Simulation summary

formula, space group, case, method, remark, result
monoclinic NiPt3Si4, "P21/m, #11", As in dilute solid solution, r²SCAN, it replaces Si; with a chemical potential of -0.37 eV for the replaced atom, enthalpy of dissolution of the solute from its elemental form 0.40 eV
orthorhombic NdNi4Si(010) surface, "Cmmm, #65", "outermost layer NdSi, subsurface Ni", r²SCAN, -, workfunction 3.04 eV
orthorhombic Bi6Cr2O15(010) surface, "Ccc2, #37", "outermost layer O, subsurface Bi, from the bulk band edges", r²SCAN, -, ionization energy 6.57 eV
tetragonal Sc4Pd3Cu(100) surface, "P4/mmm, #123", "outermost layer a half-occupied layer of Sc, subsurface Pd3Cu", r²SCAN, -, average surface formation energy 1.80 J m-2; mean tensile surface stress averaged over in-plane directions 0.8 N/m
orthorhombic trinickel phosphide (Ni3P), "Cmcm, #63", "(001) surface, outermost layer a half-occupied layer of NiP, subsurface Ni", r²SCAN, -, workfunction 5.13 eV
zinc-blende boron arsenide, -, arsenic vacancy neighboring a hydrogen interstitial defect (V_As–H_i), HSE06, v_As–H_i(-1) can rearrange into a lower defect; v_As–H_i can rearrange into a lower defect; shallow levels aren't counted, lowest stable q -1 e
tetragonal Ho3Al2(100) surface, "P42/mnm, #136", "outermost layer a half-occupied layer of Ho, subsurface 2 Al", r²SCAN, -, outward relaxation of surface Ho atoms relative to the slab center -0.28 angstrom
kesterite Cu2ZnSnSe4, I-4, -, r²SCAN, -, nearest-neighbour bond length d(Cu–Se) 2.41 angstrom; nearest-neighbour bond length d(Zn–Se) 2.46 angstrom; nearest-neighbour bond length d(Sn–Se) 2.58 angstrom
monoclinic Y4Co2InGe4(010) surface, "C2/m, #12", "outermost layer Y4Co2InGe4, subsurface Y4Co2InGe4", r²SCAN, -, γ_surf 1.65 J m-2
Cr2Ta2O11, R-3m, "O vacancy, site 18h at 0.16 0.84 0.6", r2SCAN+rVV10 with HSE06 band edges, further charges may be stable, number of unpaired electrons in the +2 charge state 0.00; number of unpaired electrons in the +1 charge state 1
orthorhombic Ba2InSbSe5, "Cmc21, #36", "barium vacancy (VBa), lattice site 4a (0 0.11 0), growth environment most favourable for its incorporation", r2SCAN+rVV10 with HSE06 band edges, "By its imaginary polar vibration the perfect crystal would distort at 0 K, and these numbers are for the undistorted form", defect formation energy of the +2 charge state for E_F at the valence band edge 0.84 eV; defect formation energy of the -2 charge state for E_F at the valence band edge 1.88 eV
orthorhombic Y6RuRh5(021) surface, "Cmmm, #65", "outermost layer a half-occupied layer of Rh, subsurface Y, Rh, Y and Ru", r²SCAN, -, workfunction 3.18 eV